DFT results

Si(100)-2×1 with both atoms of every dimer capped by a single H, reaction Si-H* + Sb(OEt)3 → Si-Sb(OEt)2* + EtOH (ligand exchange on a hydrogen-ended surface), 1.18 nm² slab cell; r2SCAN+rVV10; bond distance of the new Sb-Si bond in the product state: 2.62 Å